When WPd2Se6 (space group C2/m) is calculated with optB88-vdW (remark: doubtful: it includes the strain energy of another functional's geometry), the heat of formation is -0.19 eV/atom.
When Ti₄FeAu (space group P4/mmm, No. 123) is calculated with PBEsol+SOC, the near-Fermi-level density of states (DOS, window half-width ≈ 0.2 eV) is 0.651 states/eV per atom.
We ran r²SCAN+D3(BJ) on β-As2Te3 (space group R-3m) (+2.25% biaxial strain in the (0001) plane) and found that its E_strained − E_unstrained is 7.613 meV atom⁻¹ and its average in-plane stress (tensile positive) is 1.876 GPa.
When La₄ZnAg₂Ga (space group R-3m, No. 166) is calculated with r²SCAN, the near-Fermi-level density of states (DOS, window half-width ≈ 0.2 eV) is 1.060 states/eV per atom.
We ran PBEsol on Hg2GeSiP4 (space group I-4) and found that its elastic modulus C33 is 110.0 GPa, its elastic modulus C44 is 53.91 GPa, its Voigt-Reuss-Hill Poisson ratio ν_VRH is 0.282, its polycrystalline longitudinal sound velocity is 4.712 km/s, its S-wave velocity of the polycrystalline material is 2.597 km/s and its elastic-constant Debye temperature TD is 309.9 K.
We ran LDA on Tl2SnF2Cl4 (space group C2/m) (+2% biaxial strain in the (001) plane) and found that its computed band gap Eg is 2.71 eV.
We ran SevenNet-0 (machine-learned potential) on FePt₄Ni₂Pd (space group Pm, No. 6) (remark: without LO-TO splitting) and found that its top zone-centre optical mode is 213 cm⁻¹.
When CaYSe₂ (space group Fd-3m, No. 227) is calculated with PET-OMat-S (machine-learned potential), the GH is 34.58 GPa, the isotropic Young's modulus in the Voigt–Reuss–Hill (VRH) scheme is 86.70 GPa, the highest Γ-point phonon frequency of the simulation cell is 205.8 cm⁻¹, the energy difference ΔE with respect to the P4/mmm ordered configuration is -3.665 meV atom⁻¹, the Voigt-Reuss-Hill Poisson ratio ν_VRH is 0.254 and the polycrystalline longitudinal sound velocity is 4.688 km/s.
We ran GLLB-SC on BeZn₃Se₄ (space group P-43m, No. 215) and found that its hole conductivity effective mass (directional harmonic mean) is 0.347 mₑ.
When TaRuFeIn (space group F-43m, No. 216) is calculated with r²SCAN+rVV10, the volume is 15.0 A^3/atom.
When C₇H₇NO₃S (space group P-1, No. 2) is calculated with r²SCAN+D3(BJ) (remark: doubtful), the conduction-band effective mass is 2.73 mₑ.
When MnRh₂Al₄ (space group P4/mmm, No. 123) is calculated with r²SCAN+rVV10, the volume is 14.7 A^3/atom.
When Ag₄AlGa₃Te₈ (space group C2, No. 5) is calculated with r²SCAN, the volume is 30.7 A^3/atom.
We ran r²SCAN on layered LiCrO2 (space group R-3m) (remark: not the ground state) and found that its conduction-band effective mass is 1.18 mₑ.
We ran HSE12s on Sn3Te4 (space group R-3m) (on the lattice of Pt3Te4) and found that its near-Fermi-level density of states (DOS, window half-width ≈ 0.2 eV) is 0.231 states/eV per atom.
When Na₂CdZnF₆ (space group Fm-3m, No. 225) is calculated with PBEsol, the heat of formation is -2.32 eV/atom.
When N2Se3O2 (space group C2/c) is calculated with vdW-DF2 (remark: doubtful: it includes the strain energy of another functional's geometry), the heat of formation is 0.23 eV/atom.
When CsLuCl₂Br₂ (space group R3m, No. 160) (1.5 GPa) is calculated with AM05 (remark: doubtful), the conduction-band effective mass is 1.52 mₑ.
We ran B1WC on BiTaSe4 (space group Pnna) and found that its computed band gap Eg is 0.51 eV.
We ran WC on HfNiC₂ (space group P4/nmm, No. 129) and found that its volume is 9.9 A^3/atom.
When Hf3NbCN3 (space group Amm2) (-1% biaxial strain in the (001) plane) is calculated with HSE06, the volume is 11.4 A^3/atom.
We ran PBEsol on Mo₂Co₅NiAl₄ (space group I4/mmm, No. 139) and found that its near-Fermi-level density of states (DOS, window half-width ≈ 0.4 eV) is 0.656 states/eV per atom, its GH is 113.1 GPa, its isotropic Young's modulus in the Voigt–Reuss–Hill (VRH) scheme is 289.2 GPa, its elastic modulus C11 is 361.2 GPa, its elastic modulus C12 is 123.7 GPa and its elastic modulus C13 is 182.9 GPa.
We ran PBEsol on Sr₃AlO₄F (space group I4/mcm, No. 140) (remark: doubtful) and found that its hole conductivity effective mass (directional harmonic mean) is 1.867 mₑ.
We ran PET-MAD-S 1.6+D3(BJ) (machine-learned potential) on RbAu₂As (space group Cmcm, No. 63) and found that its lowest zone-center optical phonon frequency (negative if imaginary) is 14.89 cm⁻¹.